| Formula | Case | Functional | Remark | +2/+1 CTL referenced to the VBM of amorphous InGaZnO$_4$ [eV] |
|---|---|---|---|---|
| substitutional Zn on the Si site near the a-SiO$_2$/a-InGaZnO$_4$ interface, model 2 | layer: amorphous SiO$_2$, distance from interface 2: 1.6 Å, bonded atoms: 4 O | TASK | one site in one model; one charge is only metastable; includes a wider rearrangement of the stack; involves a charge at which the stack's own anions bond to each other; not converged with the cell's size; the same calculation in HSE06 missed its lab check | -0.57 |